When fluorine substituting for oxygen neighboring magnesium substituting for hafnium in ordered Hf0.5Zr0.5O2 (space group Pc) (polar orthorhombic phase, Hf and Zr in alternate (001) planes, charge 0, spin 1/2, on the O site with 1 Hf and 2 Zr at a mean 2.11 Å, about C1 symmetry, nucleus: F with 2 Zr at 2.11 to 2.25 Å and 1 Mg at 2.28 Å, part of the defect, 3.03 Å from the atom with the most spin) is calculated with r²SCAN on HSE06 geometries (remark: this charge is never the stable one; in a test radical the isotropic part was over 25% off the all-electron value), the isotropic ¹⁹F hyperfine coupling constant is -2.11 MHz and the anisotropic ¹⁹F hyperfine constant b (A∥ = a + 2b) is 4.07 MHz.